Task: estimate the DFT (r2SCAN) result for Ba₂BiTaO₆ in P4/mmm.
Answer: volume 15.8 Å³ per atom

Q: What does MACE-MPA-0 (machine-learned potential) give for HfCoSi in F-43m (at 16 GPa)?
A: The volume is 14.8 Å³ per atom.